Simulation summary

| Compound | Symmetry | Theory | Formation enthalpy [eV per atom] |
|---|---|---|---|
| Zr2Si2SeS | P4mm, No. 99 | r²SCAN | -1.3 |
| LaMg2InSn | Cmcm, No. 63 | r²SCAN | -0.4 |
| TlCoGaO4 | Imma | r²SCAN+U | -1.4 |
| Fr2KTbI6 | Fm-3m, No. 225 | r²SCAN+rVV10 | -1.7 |
| KTl3V2Cl9 | C2/m, No. 12 | r²SCAN+U+rVV10 | -1.5 |
| Ca7SCl12 | R-3, No. 148 | r²SCAN+rVV10 | -2.7 |
| Mg2InGe | P21/m, No. 11 | r²SCAN | -0.1 |
| Y4InGa12 | Im-3m, No. 229 | r²SCAN | -0.5 |